r2SCAN on HSE06 geometries run on GaInO4Zn (#10), complex formed by a Zn antisite on the Ga site and a vacancy on the O sublattice, Ga and Zn ordered in rows, charge 0, spin 1/2, on the O site with 2 Ga and 2 Zn at a mean 1.99 Å, about Cs symmetry, nucleus: In with 6 O at 2.16 to 2.21 Å, 4.86 Å from the atom with the most spin, mean of 2 alike (remark: this charge is never the stable one; the isotropic part lacks core polarization) finished: A_iso(¹¹⁵In) = 65.3 MHz, ¹¹⁵In dipolar hyperfine coupling T (A∥ = A_iso + 2T) = 0.81 MHz
DD-PBE0 on HSE06 geometries run on c-In2O3, complex formed by a N-on-O substitution and a Zn-on-In substitution, charge +3, spin 1/2, on the In site with 6 O at a mean 2.19 Å, about C1 symmetry, nucleus: In with 6 O at 2.11 to 2.29 Å, 3.1 Å from the atom with the most spin (remark: the isotropic part lacks core polarization) finished: A_iso(¹¹⁵In) = 83.2 MHz, ¹¹⁵In dipolar hyperfine coupling T (A∥ = A_iso + 2T) = 6.04 MHz
DD-PBE0 on HSE06 geometries run on zinc-blende InP (F-43m), O on P's site next to O on P's site, charge +1, spin 1/2, about Cs symmetry, nucleus: In with 1 O at 2.43 Å and 2 P at 2.62 Å, with the most spin (remark: this charge is never the stable one; the isotropic part lacks core polarization) finished: A_iso(¹¹⁵In) = 3911 MHz, ¹¹⁵In dipolar hyperfine coupling T (A∥ = A_iso + 2T) = 73.3 MHz